Simulation summary

rhombohedral LaLuFe<sub>2</sub>O<sub>6</sub> (No. 155) by LDA (remark: doubtful: it includes the strain energy of another functional's geometry) -> energy of mixing from LaFeO3 and LuFeO3 in the R-3c structure 15.75 meV/atom